Simulation summary

Mn2ZnS3 in C2/m, Immm order by vdW-DF2 (remark: not the ground state) -> net moment 1.47 μB per atom
α-SnO, -0.8% biaxial strain in the (001) plane by PBE+D3(BJ) -> density of states within about 0.2 eV of the Fermi level 0.048 states/eV per atom, energy relative to the unstrained cell 1.393 meV/atom, mean in-plane stress, positive in tension -1.378 GPa